Computed values

compound; symmetry; functional; remark; result
LaCa2NaS4; No. 10; r²SCAN shifted to the HSE06 gap; -; "computed onset energy in excess of the band gap Eg 0.95 eV; absorption threshold for vertical transitions at α = 10 μm⁻¹ 3.80 eV; α_dir(589 nm) 0.00 per μm; ideal PCE at 0.5 μm absorber thickness (direct transitions only) 1.6 %"
Nd2PrRb3S6; No. 12; r²SCAN+rVV10; -; "b-axis hole mass mh,b 0.73 m_0; mh* (∥ a) 0.73 m_0; hole effective mass perpendicular to the ab plane 3.9 m_0"
Tl2OHCl; No. 11; r²SCAN+rVV10; -; "mh* (∥ a) 1.5 m_0; b-axis hole mass mh,b 2.3 m_0; hole effective mass perpendicular to the ab plane 2.3 m_0"
Mo2VTi; No. 216; DFT-r2SCAN; -; "unscreened intraband plasma energy 4.47 eV; position of the lowest plasmon resonance 10.66 eV; total solar absorptance of an opaque surface 36 %; luminous transmittance of a 10 nm thick film 16 %; average interband dielectric loss factor ε″ over the 800–2500 nm band 58"
Al2Pd4ZrLa; No. 187; DFT-r2SCAN; -; "second-order elastic constant C11 180 GPa; second-order elastic constant C12 106 GPa; second-order elastic constant C13 81.9 GPa; second-order elastic constant C33 153 GPa; second-order elastic constant C44 27.0 GPa"
MgCoO(PO4); P-1; DFT-HSE06; -; maximum absolute local magnetic moment on Co (atomic-sphere integration) 2.97 μB
DyTbRb2S4; No. 10; r²SCAN+rVV10 shifted to the HSE06 gap; 4f levels left out; "absorption threshold for vertical transitions at α = 1 μm⁻¹ 3.81 eV; computed onset energy in excess of the band gap Eg 0.62 eV; absorption threshold for vertical transitions at α = 10 μm⁻¹ 3.88 eV; α_dir(589 nm) 0.00 per μm; ideal PCE at 0.5 μm absorber thickness (direct transitions only) 0.2 %"
Ba2InGa3Sn4; P-4m2; DFT-r2SCAN; -; partial DOS of Sn 5p states at EF per eV and Sn atom 0.30
Ni7AlSb2P2; I4/mmm; DFT-r2SCAN; -; "optical reflectivity R at 450 nm 59 %; optical reflectivity R at 550 nm 61 %; optical reflectivity R at 633 nm 68 %; optical reflectivity R at 650 nm 69 %"
Sn3Ir2RuMg3; No. 189; DFT-r2SCAN; -; "reflectance dip wavelength 410 nm; reflectivity at the dip wavelength 33 %"
Pt4CaSi12; No. 204; DFT-r2SCAN; -; "absorption cross section per unit volume of a small sphere in water from 400 to 700 nm 18 μm²/μm³; absorption cross section per unit volume of a small sphere in water from 700 to 1350 nm 4.9 μm²/μm³"
ULi4F8; No. 62; r²SCAN+U; -; "second-order elastic constant C11 94.4 GPa; second-order elastic constant C12 52.5 GPa; second-order elastic constant C13 34.3 GPa; second-order elastic constant C22 117 GPa; second-order elastic constant C23 37.6 GPa; second-order elastic constant C33 91.0 GPa"
Al3Cu2NiHf2Y; No. 38; DFT-r2SCAN; -; "ωp 3.18 eV; Fermi velocity vF (rms) 3.37 ×10⁵ m/s; ρλ 17.4 ×10⁻¹⁶ Ω m²; lowest plasma frequency ωp 2.81 eV; ħω_p (max) 3.66 eV; resistivity × MFP along the best axis 13.1 ×10⁻¹⁶ Ω m²"
Al4FeY; No. 11; DFT-r2SCAN; -; "ωp 2.16 eV; Fermi velocity vF (rms) 3.19 ×10⁵ m/s; ρλ 36.7 ×10⁻¹⁶ Ω m²; lowest plasma frequency ωp 1.94 eV; ħω_p (max) 2.32 eV; resistivity × MFP along the best axis 33.4 ×10⁻¹⁶ Ω m²"
C17H10BrNO4; No. 4; r²SCAN+rVV10; -; "nearest-neighbour bond length d(C–H) 1.08 Å; nearest-neighbour bond length d(C–O) 1.21 Å; nearest-neighbour bond length d(O–N) 1.22 Å; dNN(C–C) 1.39 Å; nearest-neighbour bond length d(C–Br) 1.90 Å"
InPmBa2S5; No. 36; DFT-HSE06; 4f levels left out; computed smallest direct gap 2.60 eV
IrFe3; No. 71; DFT-r2SCAN; -; computed electronic band gap Eg with SOC included 0.00 eV
NpBa2Na3S6; No. 12; r²SCAN+rVV10 shifted to the HSE06 gap; -; "computed onset energy in excess of the band gap Eg 0.38 eV; absorption threshold for vertical transitions at α = 10 μm⁻¹ 2.69 eV; α_dir(589 nm) 0.23 per μm; ideal PCE at 0.5 μm absorber thickness (direct transitions only) 16.4 %"
Ni2SnGe; Pbcm; DFT-r2SCAN; -; "reflectance dip wavelength 410 nm; reflectivity at the dip wavelength 45 %"
V3SiC2; P63/mmc; DFT-r2SCAN; -; "L* value 70; CIELAB red-green coordinate a* 6; colour coordinate b* -3; C* 7"
Ru2AlSn; P4/mmm; DFT-r2SCAN; -; "imaginary part of the interband dielectric function at 0.5 eV 24; imaginary part of the interband dielectric function at 0.75 eV 6.6; imaginary part of the interband dielectric function at 1 eV 3.1; imaginary part of the interband dielectric function at 1.25 eV 2.4; imaginary part of the interband dielectric function at 1.5 eV 4.0; imaginary part of the interband dielectric function at 2 eV 8.6"
Rh3NiLa2Si4; No. 115; DFT-r2SCAN; -; "lanthanum electric field gradient (Vzz) 6.36 ×10²¹ V/m²; ηQ(La) 0.22; absolute value of the nuclear quadrupole coupling constant of lanthanum 31.7 MHz; highest-frequency La NQR line 6.75 MHz; nickel electric field gradient (Vzz) -2.33 ×10²¹ V/m²; ηQ(Ni) 0.00"
BiNbZr3; No. 12; DFT-r2SCAN; -; formation enthalpy -0.16 eV per atom
Cs2CuCdCl6; I4/mmm; r²SCAN+rVV10; -; "hole effective mass in the ab plane 1.1 m_0; hole effective mass along [001] 1.0 m_0"